According to TASK, oxygen vacancy (V_O) close to the interface between amorphous Al2O3 and amorphous InGaZnO4 (2.0 Å into the amorphous Al2O3 from interface 1) (remark: one site in one model; shallow levels aren't counted; the defect moves or rebonds away from this site; a lower structure may be missing) has a q for E_VBM ≤ EF ≤ E_CBM in a-InGaZnO4 of 2 e.